DFT results

When HgS (α (cinnabar), P3121) is measured, the formation enthalpy is -58.2 kJ/mol (298 K).
Task: estimate the DFT-LDA result for rock salt mercury sulfide.
Answer: formation energy -0.26 eV/atom

Task: estimate the r²SCAN+rVV10 result for MnPtPdNi (P2/m) (remark: doubtful: it includes the strain energy of another functional's geometry).
Answer: formation energy -0.28 eV/atom